compound; symmetry; system; method; remark; result
Al(CH2CHCH2)Cl* → AlCl* + CH2CHCH2* on Al/Ni-terminated NiAl(110); -; -; r2SCAN+rVV10//rev-vdW-DF2; "the same calculation in rev-vdW-DF2 missed its lab check; the saddle has no imaginary mode on a rigid slab"; activation energy (Ea) relative to the adsorbed reactant state 0.20 eV
diamond cubic Si; -; carbon in an interstitial position (C(i)), charge -1, spin 1/2, about Cs symmetry, nucleus: Si with 1 C at 1.76 Å and 2 Si at 2.28 Å, with the most spin; PBEsol on HSE06 geometries; -; net unpaired spin inside the atomic Voronoi polyhedron 0.268 electrons
orthorhombic Hf1 Si2; Cmcm, orthorhombic; vacancies created by randomly removing Si atoms, concentration 9% on the silicon sublattice, 5.9 per 100 sites overall; GGA-PBEsol; -; "root mean square deviation (RMSD) of atomic positions from the lattice sites 0.08 Å; largest principal strain against the perfect crystal at equal volume (in any cell, uncertain by up to 2 points) 0.5 %"
O-deficient, Pb-doped monoclinic HfO2 (P21/c), 9.38% of cation sites holding Pb and 4.69% of O sites empty for charge neutrality; -; relaxed lattice parameters and positions (zero stress), one Hf29Pb3O61 SQS, no configurational averaging; HSE; -; "εr^S (static, mean) 19.1; smallest principal static relative permittivity, strain-clamped 16.8; intermediate principal static κ at fixed strain 19.9; maximum principal static dielectric constant, strain-clamped 20.6"
polar orthorhombic (Pca21) Hf0.5Zr0.5O2 with Y on 12.5% of the cation sites, Ce on 6.25% of the cation sites and compensating vacancies on 3.12% of the O sites; -; stress-free, one quasi-random Hf13Zr13Y4Ce2O62 cell, uniform polarization reversal with oxygen crossing the cation planes, through Pbcm; r2SCAN+rVV10; "this method missed its lab check; the polar phase is strongly distorted; a more distorted form of the stress-free polar phase is lower; real films switch at far lower fields"; "Ec,int from the path's maximum slope, forward direction 28.6 MV/cm; backward-switching intrinsic Ec, from the steepest gradient of the energy–polarization path 20.0 MV/cm"
monoclinic HfO2; -; oxygen–tungsten defect pair (O(i)–W(Hf)), ground-state structure at each charge state q; HSE; not checked against measurements; "relaxation volume in charge state -1 with the Fermi level at the valence band maximum -3.9 Å³; relaxation volume in charge state -1 with the Fermi level at the conduction band minimum -3.9 Å³"
zircon-type ZrSiO4; -; silicon-site vacancy (VSi), ground-state structure at each charge state q; HSE; "the same atoms are lower as another defect; a doubtful state; not checked against measurements"; V_rel (q = 0) 5.1 Å³
free pair of neutral molybdenum and mercury atoms; -; lowest-energy state found, classical scattering from the repulsive branch, as a function of c.m. collision energy; scalar-relativistic PBE0; not checked against measurements; "σm at 100 eV 5.48 Å²; σm at 300 eV 3.51 Å²; σm at 1000 eV 2.05 Å²; σm at 3000 eV 1.14 Å²"